amorphous HfO2 surface bearing 6.7 OH groups per nm², reaction [C6H13S]* + HfCl4 → Cl* + [C6H13S]HfCl3 at a full inhibitor layer of hexanethiol (bound by HexSH + OH* → C6H13S* + H2O; 4.2 per nm²), less one molecule per cell,, 1.19 nm² supercell, gas pressure 10 Pa by transition-state theory on optB88-vdW//r2SCAN+rVV10 (remark: not checked against measurements; a lower path may exist; from a constrained structure, not a true saddle; in the adsorbed product the ligand only bridges to the surface; one patch of a glass that a learned potential made; the products lie above the transition state; the separated products may be too high; the top may be a constrained point on the way into the layer; with estimated vibrations) => log10 of the net rate per site in s⁻¹ at 150 °C, ignoring competing reactions -5.5, log10 of the net rate per site in s⁻¹ at 250 °C, ignoring competing reactions -0.6, log10 of the net rate per site in s⁻¹ at 350 °C, ignoring competing reactions 2.6